Simulation summary

Formula	Space group	Case	Functional	Remark	Result
a-InZnO (In:Zn = 1:1)	-	Zn atom (neighbours O at 1.93, 1.96, 2.00 and 2.01 Å; nearest metal Zn at 2.79 Å; 2.26 Å from the defect) at an O vacancy (charge +2; the missing O was bonded to 1 In and 3 Zn; nearest metals Zn at 2.3 Å, Zn at 2.3 Å, Zn at 2.5 Å, In at 2.5 Å and Zn at 3.0 Å)	LAK ΔSCF on r2SCAN geometries	not checked against measurements; a learned potential made the glass; without the cell's charged background, about 0.2 eV higher per unit of positive charge	ΔBE(Zn 2p) relative to the Zn mean in the defect-free film 0.31 eV
Ca and Si co-doped wurtzite AlN (8.33% and 8.33% of cation sites, respectively)	-	(0001) film at +3% biaxial strain, one quasi-random Al40Ca4Si4N48 cell	DFT (r2SCAN)	the same calculation in r2SCAN+rVV10 missed its lab check	electromechanical coupling coefficient k_t² 14.9 %
an isolated pair of neutral C and Xe atoms	-	lowest electronic state found, relative to the separate atoms	scalar-relativistic r2SCAN	not checked against measurements	V(r = 1.6 Å) 4.620 eV; V(r = 1.8 Å) 1.575 eV; V(r = 2 Å) 0.335 eV; V(r = 2.2 Å) -0.143 eV; V(r = 2.4 Å) -0.287 eV
amorphous InGaZnO4 (a-InGaZnO4)	-	O atom (bonded to 4 Zn; 3.00 Å from the defect) at an O vacancy (charge 0; the missing O was bonded to 2 In, 1 Ga and 1 Zn; nearest metals In at 1.9 Å, Zn at 2.0 Å, Ga at 2.0 Å, In at 2.1 Å and Zn at 3.3 Å)	DFT (r2SCAN)	such values missed their lab check; a learned potential made the glass	nuclear quadrupole coupling constant C_Q of ¹⁷O 2.52 MHz; EFG asymmetry parameter η 0.87
gas-phase dissociation Cu(hfac)(vtms) → Cu(vtms) + hfac	-	hfac: hexafluoroacetylacetonato, vtms: vinyltrimethylsilane	B2GP-PLYP-D3(BJ)//ωB97X-D3(BJ)	not checked against measurements	BDE(0 K) 5.52 eV
self-trapped holes (a peroxide at charge +2) in amorphous In-Ga-Zn oxide (In:Ga:Zn = 3:1:1)	-	on atoms within a few Å of an O site at the top of the valence band, originally bonded to Zn at 1.98 Å, Ga at 2.01 Å, In at 2.14 Å, In at 2.27 Å	DFT (r2SCAN)	a learned potential made the glass; not checked against measurements, and a related check on crystals missed; a single hole may be bound too weakly; one site in one model	(+1/+2) double donor level below the conduction band 1.04 eV; (+1/+2) double donor level above the valence band 0.02 eV
the gas-phase ion-pair formation e⁻ + AuCl(PH3) → Au(PH3)⁺ + Cl⁻ + e⁻	-	-	B2GP-PLYP-D3(BJ)//ωB97X-D3(BJ)	not checked against measurements	E_th (thermochemical, 0 K) 7.45 eV
Si(111) with one H on every top Si atom after H→Br exchange of 2.6 per nm²	-	1.15 nm² cell	r2SCAN+rVV10	-	q_Br from Bader charge analysis, averaged over added Br with 1 Si in the first coordination shell -0.69 e; r(Br-Si), average bond length for added Br atoms bonded to 1 Si 2.252 Å
bare Pt(111)	-	one impact of a neutral 6.8 eV Xe atom, incident at 45° from the normal, on a line that passes 1.84 Å from Pt at the top and 1.91 Å from Pt at the top, slab at 0 K, depths below the host's highest atom, negative above it	r2SCAN molecular dynamics	one trajectory, not a mean	distance from the projectile to the nearest atom at 1.3 fs 4.46 Å; distance from the projectile to the nearest atom at 24 fs 3.97 Å; distance from the projectile to the nearest atom at 44.4 fs 3.59 Å; distance from the projectile to the nearest atom at 64.9 fs 3.10 Å; distance from the projectile to the nearest atom at 85.7 fs 2.62 Å; distance from the projectile to the nearest atom at 108.1 fs 2.30 Å
orthorhombic Pd2B	Pnnm, #58	-	hybrid DFT (HSE06)	not checked against measurements	Sharvin conductance per unit area through the (001) plane 0.411 ×10¹⁵ S/m²; Sharvin conductance per unit area through the (100) plane 0.568 ×10¹⁵ S/m²; Sharvin conductance per unit area through the (010) plane 0.847 ×10¹⁵ S/m²; Sharvin conductance per unit area through the (110) plane 0.683 ×10¹⁵ S/m²; Sharvin conductance per unit area through the (101) plane 0.500 ×10¹⁵ S/m²; Sharvin conductance per unit area through the (011) plane 0.529 ×10¹⁵ S/m²
antipolar orthorhombic (Pbca) ZrO2 with Gd on 6.25% of the cation sites and compensating vacancies on 1.56% of the O sites	-	clamped to the polar phase's (001) plane at +1% biaxial strain, in its own lowest orientation, one quasi-random Zr30Gd2O63 cell	HSE06 on r2SCAN+rVV10 geometries	not checked against measurements	energy difference from the polar Pca2_1 film, E − E_film(Pca2_1) -3.3 meV per formula unit
a-SiO2 slab with 4.1 surface OH per nm²	-	reaction [C4H9O3P]H* + Hf(NMe2)4 → [C4H9O3P]Hf(NMe2)3* + HNMe2 (Hf(NMe2)4 = tetrakis(dimethylamido)hafnium) at a full inhibitor layer of butylphosphonic acid (bound by BuPO3H2 + OH* → PC4H10O3* + H2O; 3.4 per nm²), 1.45 nm² cell	ωB97M-V//r2SCAN+rVV10	not checked against measurements; a chelated product may be lower; one patch of a glass that a learned potential made; the slab has a lower form	E(adsorbed products) − E(separated reactants) -3.02 eV; ΔE_rxn (separated reactants → separated products) -2.22 eV
amorphous indium gallium zinc oxide with an atomic ratio of In:Ga:Zn = 3:1:2	-	In atom (bonded to 6 O at 2.14 to 2.27 Å), defect-free, quenched sample 1	HSE06 on r2SCAN geometries	such values missed their lab check, which had only other elements; a learned potential made the glass	QCC C_Q for In-115 119 MHz
isolated Ru adatom on W(110) with 25% Ga in the top layer	-	-	r2SCAN+rVV10	the added element's arrangement is assumed	shortest interatomic distance to W at the top of the lowest hopping barrier 2.25 Å; vertical distance above the clean surface's outermost atom at the saddle of the minimum-barrier hop 1.47 Å; Bader charge in the transition state (TS) of the easiest hop -0.46 e; adatom local spin magnetic moment, magnitude, by Hirshfeld analysis at the saddle of the minimum-barrier hop 0.77 Bohr magnetons
dissociative attachment process e + MoH2Cl → Cl + MoH2⁻ in the gas phase	-	-	r2SCAN-D4//ωB97X-D3(BJ)	not checked against measurements	E_th (thermochemical, 0 K) 3.04 eV
cubic zirconium(III) nitride (ZrN)	Fm-3m, #225	free-standing [111] NW (diameter 0.44 nm), 10 atoms per repeat, as Zr5N5	PBEsol on rescaled r2SCAN geometries	-	broadened density of states at the Fermi level (E_F in the band gap) 0.0210 states/(eV atom)
N_Ir in IrSi(011) (Si-terminated, site depth 0.6 Å)	-	axes b < a < c, N relaxes off the site	BEEF-vdW on rescaled rev-vdW-DF2 geometries	the same calculation in rev-vdW-DF2 missed its lab check on pure metals; reference state: a whole plane shifted sideways, so it may depend on the slab's size	impurity segregation energy, E(this site) − E(same site type 3.5 Å deep) -0.36 eV
RuCl/Ru(0001)	-	-	rev-vdW-DF2	-	total net Bader charge summed over the adsorbate atoms -0.18 e; ΔΦ upon adsorption (1 adsorbate per 1.02 nm²) 0.43 eV; harmonic ν_max of the adsorbate 397 cm^-1
4H-carborundum	P63mc, #186	F_i–F_i pair, in its lowest form at each charge	DD-r2SCAN	not checked against measurements	minimum principal component of the elastic dipole tensor for q = 0 (positive = expansive) 14.0 eV; P_2 (q = 0), elastic dipole tensor eigenvalue with P_1 ≤ P_2 ≤ P_3 (positive for expansion) 18.2 eV; largest principal value of the elastic dipole tensor in charge state 0 (positive for lattice expansion) 42.3 eV
bcc molybdenum	-	Mo-vacancy-assisted migration of Mo-site Ni, path: the lowest for long-range travel	RPBE	the same calculation in PBEsol missed its lab check	lowest principal value of the elastic dipole difference, saddle point minus orientation-averaged ground state (positive = expansive) -3.8 eV; second-largest eigenvalue of the migration dipole tensor P_sad − ⟨P_gs⟩, ground state averaged over its orientations, positive sign for dilation 0.5 eV; ΔP_max, largest principal elastic dipole of the transition state after subtracting the orientation-averaged ground-state dipole (positive for dilatation of the crystal) 1.7 eV
zinc blende GaN doped with 25% Sb on the cation sites	-	stress-free, one quasi-random Ga36Sb12N48 cell	DFT (r2SCAN)	not checked against measurements	energy relative to the wurtzite phase 32.8 meV per formula unit
electron-attachment-induced OH loss from gas-phase MoO2(OH)2 giving MoO2(OH)⁻	-	-	r2SCAN-D4//ωB97X-D3(BJ)	not checked against measurements	E_th (thermochemical, 0 K) 3.02 eV
gas-phase dissociative electron attachment e⁻ + SiH3Et → SiH3⁻ + C2H5	-	-	PBE0-D3(BJ)//ωB97X-D3(BJ)	not checked against measurements	E_th (thermochemical, 0 K) 2.11 eV
amorphous In-Ga oxide (In:Ga = 1:5)	-	Ga atom (neighbours O at 1.81, 1.85 and 1.88 Å; nearest metal Ga at 2.99 Å; 1.68 Å from the defect) with the most spin in its sphere at an O vacancy (charge +1; the missing O was bonded to 1 In and 2 Ga; nearest metals Ga at 1.6 Å, Ga at 1.7 Å, In at 2.6 Å, Ga at 3.3 Å and In at 3.7 Å)	LAK on r2SCAN geometries	a learned potential made the glass; this form is never the stable one in HSE06	spin-up minus spin-down s-electron count in the atomic PAW sphere 0.097 electrons; p-orbital spin population in the atom's PAW sphere 0.108 electrons; n_d↑ − n_d↓ in the atom's PAW sphere 0.004 electrons